HSE06@PBE gives cubic Br3CaCs a computed direct gap E_g,dir of 5.819 eV.

vdW-DF-C09 gives yttrium scandium indium nitride (Y2ScInN4) in R3m (-4.5% biaxial strain in the (0001) plane) a computed direct gap E_g,dir of 0.978 eV.

LDA gives Pb6S5Se in Amm2 (at 1 GPa) a computed direct gap E_g,dir of 0.829 eV.

LDA gives indium gallium aluminum oxide (In2GaAlO6) in P-6m2 (at 4 GPa) a computed direct gap E_g,dir of 2.510 eV.